Computed values

* rhombohedral MgTe (space group #160): r2SCAN+rVV10 and r2SCAN mean longitudinal polar phonon 36 meV
* tetragonal SrBe2N2 (space group #140): r2SCAN meta-GGA mean longitudinal polar phonon 62 meV
* trigonal CaMg2As2 (space group #164): r2SCAN meta-GGA mean longitudinal polar phonon 33 meV
* monoclinic Ba2SiTe2S2 (space group #11): r2SCAN+rVV10 and r2SCAN mean longitudinal polar phonon 20 meV
* NbSeCl3 (space group P2/c): r2SCAN+rVV10 and r2SCAN mean longitudinal polar phonon 26 meV
* monoclinic AlCl3 (space group #12): r2SCAN+rVV10 and r2SCAN mean longitudinal polar phonon 49 meV
* trigonal CaMg2BiP (space group #156): r2SCAN+rVV10 and r2SCAN mean longitudinal polar phonon 33 meV
* KCuThS3 (space group Cmcm): r2SCAN meta-GGA mean longitudinal polar phonon 31 meV
* orthorhombic Ca2PbO4 (space group #55): r2SCAN meta-GGA mean longitudinal polar phonon 61 meV
* cubic La3YO6 (space group #206): r2SCAN meta-GGA mean longitudinal polar phonon 66 meV
* orthorhombic Mg7SiN6 (space group #72): r2SCAN meta-GGA mean longitudinal polar phonon 76 meV
* orthorhombic Ca3Al2P4 (space group #58): r2SCAN meta-GGA mean longitudinal polar phonon 40 meV
* cubic ZrRhAs (space group #216): r2SCAN meta-GGA mean longitudinal polar phonon 32 meV
* tetragonal KSi (space group #142): r2SCAN meta-GGA mean longitudinal polar phonon 20 meV
* rhombohedral AgScSeS (space group #160): r2SCAN meta-GGA mean longitudinal polar phonon 33 meV
* CdIn2Se4 (space group I-42m): r2SCAN+rVV10 and r2SCAN mean longitudinal polar phonon 23 meV
* orthorhombic BaLaCuTe3 (space group #63): r2SCAN+rVV10 and r2SCAN mean longitudinal polar phonon 17 meV
* Be2GeSiN4 (space group I-4): r2SCAN meta-GGA mean longitudinal polar phonon 116 meV
* Sr5Cu2O8 (space group I4/mmm): r2SCAN meta-GGA mean longitudinal polar phonon 45 meV
* rhombohedral AlGeTe (space group #166): r2SCAN+rVV10 and r2SCAN mean longitudinal polar phonon 35 meV
* ZnAs2 (space group I4122): r2SCAN meta-GGA mean longitudinal polar phonon 19 meV
* tetragonal ordered Mg0.25Hg0.25Zn0.5S (space group #121): r2SCAN meta-GGA mean longitudinal polar phonon 33 meV
* c-Zr3N4 (space group #220): r2SCAN meta-GGA mean longitudinal polar phonon 75 meV
* trigonal Ba3MgTa2O9 (space group #164): r2SCAN meta-GGA mean longitudinal polar phonon 69 meV